First-principles data

When LaMo6O12 in I4/m is calculated with HSE06, the formation energy is -2.09 eV per atom.
We ran r²SCAN on Mn4GeS8 in F222 and found that its formation energy is -0.73 eV per atom.
We ran r²SCAN on Cu2Ta4O11 in C2/c and found that its formation energy is -2.60 eV per atom.
We ran r2SCAN+rVV10 on PdSbS in No. 29 and found that its formation energy is -0.43 eV per atom.